Crystal  Symmetry  Case  Functional  Remark  Result  experiment
Ca3CdO4  I4/mmm, tetragonal  -  DD-r²SCANH with spin-orbit coupling  -  theoretical energy band gap 4.4 eV  -
VRe5N3  P6_3mc, hexagonal  neutral N-site vacancy (v_N), N-rich conditions  r²SCAN  -  ΔEf 0.3 eV  -
NiGe2  P4/mbm, tetragonal  -  r²SCAN  -  theoretical energy band gap 0.0 eV  -
SbAsS3  Pnma, orthorhombic  Ge incorporated on the As sublattice (Ge_As)  the study of a defect (r²SCAN+rVV10, along one configuration coordinate)  -  HR factor of the defect 17.7; room-temperature spectral width of the acceptor emission 0.39 eV  -
Mn2RuCu  P4/mmm, tetragonal  -  r²SCAN  -  modulus of rigidity 67 GPa; E 175 GPa  -
ThZr5C2N4  P21/m  -  r²SCAN  -  atomic volume 13 Å³/atom  -
Y11Hf16N28  R-3m, rhombohedral  -  r²SCAN  -  atomic volume 13 Å³/atom  -
spinel Cd2SiO4  -  -  HSE  -  magnetic moment 0.0 μ_B/atom  -
ZrPd3  P6_3/mmc, hexagonal  -  r²SCAN  -  atomic volume 16 Å³/atom  -
Ca5Ag2N4  P4/ncc, tetragonal  -  r²SCAN  -  formation energy -0.7 eV per atom  -
Zr2SnO6  P42/mnm  -  r²SCAN  -  theoretical energy band gap 3.3 eV  -
MoZn4In7Sn4Sb15I  P1, triclinic  -  r²SCAN+rVV10  -  maximum local magnetic moment 2.15 μB; net magnetization 0.00 T; magnetic energy difference ΔE = E_other − EFM (lowest-energy other order) -1 meV per magnetic atom  -
KNbTeO6  P4_1, tetragonal  (102) face  r²SCAN  may be polar  γ_surf 1.0 J/m²  -
NaCo4GeO10  C2/m, monoclinic  -  r²SCAN  -  modulus of rigidity 35 GPa; E 89 GPa  -
Ca2MgO3  P-3m1  (10-12) surface  r²SCAN  -  γ_surf 0.8 J/m²  -
AgGaSe2  P-4m2, tetragonal  (112) face  r²SCAN+rVV10  -  IP 5.7 eV  -
Ta2O5  Imma, orthorhombic  -  r²SCAN+rVV10  -  theoretical energy band gap 3.9 eV  Ta2O5 (phase not stated): band gap = 4.0 eV (n-type)
anticotunnite Na2S  -  -  r²SCAN  -  compression modulus 31 GPa  Na2S (antifluorite, Fm-3m): bulk modulus = 49.4 GPa (isothermal, literature value used as model input)
Li2TlCa4InO8  Cmmm  (101) surface  band alignment in G0W0 (on r²SCAN's bands)  the crystal distorts in a learned potential  IP (G0W0) 5.37 eV; electron affinity from one-shot GW 2.42 eV; G0W0 valence band offset (hole barrier) from rutile TiO2 -2.80 eV; G0W0 quasiparticle barrier height min(Φe, Φh) from TiO2 (rutile) -2.80 eV; G0W0 conduction band offset at the most stable surface relative to rutile TiO2 2.36 eV  -
Ni3Ga2Si3  R-3m, rhombohedral  (10-14) face, without spin polarization  r²SCAN  -  γ_surf 1.2 J/m²  -
ScTi2Tc4  R-3m, rhombohedral  (11-20) face  r²SCAN  -  work function Φ 4.3 eV  -
Ti4AlPbC2  P6_3/mmc, hexagonal  -  r²SCAN  -  modulus of rigidity 93 GPa; E 228 GPa  -
Sr3In4Se5  P-3m1, trigonal  -  r²SCAN+rVV10  -  formation energy -1.4 eV per atom  -
n = 3 Ruddlesden–Popper Sr4Ti3O10  -  -  HSE  -  theoretical Eg (direct) 3.73 eV; ρ_calc 5.10 g/cm3; decomposition energy (negative if stable) -1 meV atom⁻¹  -